tetragonal InGaN2 (P-4m2), temperature: 300, doping: 20 / r2SCAN / thermoelectric power factor (PF) anisotropy ratio, best/worst axis, with electron doping optimized for the best axis (T = 300 K) 57.2 / p-type Nv*K* at 300 K and a carrier density of 10²⁰ cm⁻³ 1.1 / ratio of the maximum p-type power factor along the best axis to the worst-axis power factor at the same carrier concentration and 300 K 33.5 / two-signed S(300 K) -215 μV/K
cubic HgCdIn4Se8 (F-43m), temperature: 300, doping: 20 / r2SCAN / thermoelectric power factor (PF) anisotropy ratio, best/worst axis, with electron doping optimized for the best axis (T = 300 K) 1.0 / p-type Nv*K* at 300 K and a carrier density of 10²⁰ cm⁻³ 7.0 / ratio of the maximum p-type power factor along the best axis to the worst-axis power factor at the same carrier concentration and 300 K 1.0